{"formula": "amorphous InGaZnO4 with a low mass density of 5.24 g cm⁻³", "case": "H atom (of a hydroxyl; nearest O at 1.005 and 1.59 Å; its O has Zn at 1.91 Å (which has 4 O), Zn at 2.03 Å (4 O)) at interstitial H (charge -1; as a hydroxyl; nearest metals Zn at 2.4 Å, Zn at 2.4 Å, Ga at 2.6 Å, In at 2.9 Å and In at 3.5 Å)", "xc": "LAK on r2SCAN geometries", "remark": "such values missed their lab check, which had only other elements; a learned potential made the glass; it may ionize in a larger cell; metals trap two of the electrons, and in HSE06 such forms are almost never as stable as charge +1", "²H QCC (C_Q) [MHz]": 0.181, "quadrupolar asymmetry parameter η_Q": 0.07}